Computed values

[PBEsol at r²SCAN's lattice] o-hafnium dioxide (Pca2_1, #29), N_O-Sc_Hf complex, charge +1, at a 3-fold site of O, C1 symmetry: d(N–O) at the defect = 1.391 Å